Simulation summary

With one-shot HSE06 on r²SCAN+rVV10 orbitals and geometries, we obtain for a free-standing (001) film of 6 cation layers cut from brookite (Pbca) TiO2 (indexed on a 9.2 × 5.4 × 5.1 Å cell, in-plane lattice relaxed, with areas as cut, bare) (remark: not checked against measurements; these methods wrongly put other TiO2 phases below rutile) an energy above the bulk P42/mnm rutile phase of 199.5 meV per cation and an energy of the parent bulk crystal relative to bulk rutile (P42/mnm) of -42.7 meV per cation.